a-InGaZnO<sub>4</sub>, O atom (bonded to 1 Ga and 2 Zn; 3.46 Å from the defect) at interstitial H (charge -1; as a hydroxyl; nearest metals Zn at 2.5 Å, Ga at 2.6 Å, Ga at 2.6 Å, Zn at 2.7 Å and In at 3.0 Å); r²SCAN (remark: not checked against measurements; a learned potential made the glass; it may ionize in a larger cell; metals trap two of the electrons, and in HSE06 such forms are almost never as stable as charge +1; includes a lasting rearrangement of the glass; without the cell's charged background, about 0.2 eV higher per unit of positive charge; with the core hole its sign may differ); ΔE<sub>B</sub>(O 1s, initial state) with respect to the pristine-film O average: -0.70 eV; initial-state O 1s core-level binding energy shift relative to the same atom in the defect-free structure: -0.15 eV